Calculated properties

compound & space group & system & theory & remark & result \\
\hline
Ru$_2$CoNiAl$_4$ & P4/mmm, No. 123 & substitutional Mn impurity at the Ru site ($\mathrm{Mn_{Ru}}$) (site 1 of 2), 1 in 8 & DFT (PBEsol) & - & electronic DOS in a window of about ±0.4 eV centered on the Fermi energy 0.368 states/eV per atom; spin polarization near the Fermi level -21.78 %; net spin magnetic moment per cell 1.696 μB; largest local spin magnetic moment μ$_{spin}$ 1.747 μB \\
W2SSeTe2 & P3m1 & neutral Se-on-S antisite, 24-atom cell & HSE06 hybrid DFT & - & calculated maximum gap around the Fermi energy 0.611 eV; calculated E$_{LUMO}$ − E$_{HOMO}$ 0.611 eV \\
CsNa$_2$Bi & R$\bar{3}$m, No. 166 & neutral Bi vacancy defect ($\mathrm{Vac_{Bi}}$), 32-atom cell & HSE06 hybrid DFT & doubtful: a hybrid seldom loses a moment, so this one has probably kept a false state from its start & calculated maximum gap around the Fermi energy 0.286 eV; calculated E$_{LUMO}$ − E$_{HOMO}$ 0.000 eV; net spin magnetic moment per cell 0.001 μB; largest local spin magnetic moment μ$_{spin}$ 0.000 μB \\
Sr$_2$P & Fd$\bar{3}$m, No. 227 & - & MACE-MPA-0 (machine-learned potential) & - & min. optical phonon freq. at Γ (imag. as negative) 55.34 cm-1 \\
Y$_2$ScInO & P4/mmm, No. 123 & neutral O vacancy defect ($\mathrm{Vac_{O}}$), 30-atom cell & DFT (PBEsol) & - & electronic DOS in a window of about ±0.4 eV centered on the Fermi energy 0.723 states/eV per atom \\
Mg$_4$IrPtSi$_2$ & P$\bar{6}$m2, No. 187 & (11$\bar{2}$0) slab, 4.2 Å film & DFT-LDA & doubtful: it includes the strain energy of another functional's geometry & specific surface energy 1.52 J/m² \\
Y$_3$RhNi & P2$_1$/m, No. 11 & (0 1 0) slab, 3.9 Å film & DFT-LDA & - & work function φ 2.29 eV \\
Cs$_4$Au$_4$I$_3$Br$_9$ & Amm2, No. 38 & - & SCAN & doubtful: it includes the strain energy of another functional's geometry & formation energy per atom -1.12 eV/atom \\
TaNb$_3$Pd$_8$ & Immm, No. 71 & - & r2SCAN meta-GGA & - & ρ 11.43 g/cm³; average nearest-neighbor distance 2.742 Å; cell parameter a 4.758 Å; b-axis length 8.418 Å; cell parameter along the c axis 9.512 Å; mean Ta–neighbor distance (10 nearest neighbors) 2.760 Å \\
ZrAu$_2$Ga & Fm$\bar{3}$m, No. 225 & (1 1 0) slab, 4.6 Å film & r2SCAN meta-GGA & - & work function φ 4.30 eV \\
Ir5RhAl6 & Cmmm & - & r2SCAN meta-GGA & - & calculated E$_g$ 0.00 eV \\
RuPdAs & F$\bar{4}$3m, No. 216 & - & PET-MAD-S 1.6 (machine-learned potential) & - & min. optical phonon freq. at Γ (imag. as negative) 207.8 cm-1 \\